Calculated properties

bond-breaking step RhH(CO)$_{4}$* → Rh(CO)$_{4}$* + hydrogen adatom on rhodium (111) with a preadsorbed CO density of 6.0 nm⁻², cell cross-section 1.01 nm^2
functional: RPBE//rev-vdW-DF2
remark: a ligand is bound by another atom than usual; an adsorbed state may be short-lived; it may split as it lands; the layer rearranges into a higher form than its reference, and a lower one may exist
transition-state energy relative to the adsorbed reactant: 0.24 eV